At the PBE level, LaCo2Ge2 (space group No. 139) shows a calculated density of 7.70 g/cm^3, an energy above the convex hull of competing phases of -39 meV per atom, an E_coh of 4.93 eV/atom and a DOS at E_F of 0.73 per eV per atom.
At the r2SCAN+rVV10 level, the AcBeGe(10-12) surface (space group No. 194) shows a surface energy γ of 1.17 J/m².
According to r2SCAN+D4, MoTeO6 (space group R-3) has a formation energy from the elements of -1.49 eV/atom.
At the effective-mass theory with HSE06 parameters and dopant level level, GaAs doped with Ge to 2×10¹³ cm⁻³ at a strain of +0.6% shows a dopant ionization energy of 25.9 meV and a √⟨r²⟩ of 3.67 nm.
According to LDA against the same mixture, BaBeSi (space group No. 194) (compare: mixture) has a LDA decomposition energy (compound minus competing-phase mixture) of 152 meV per atom.
At the r²SCAN level, perovskite LaWN3 shows a V/N of 12.9 A^3/atom.
At the VASP (PBEsol with hybrid band edges) level, Ga-doped Si (10^19.55 cm⁻³) grown at 1200 °C shows a log₁₀(p/cm⁻³) of 19.55, an acceptor level E_A of 0.0431 eV, a log₁₀ solid solubility (cm⁻³) of 20.04 and a solute supersaturation Δμ of -0.263 eV.
According to r²SCAN, melilite-type Ba2ZnGe2O7 has a computed band gap E_g of 3.78 eV.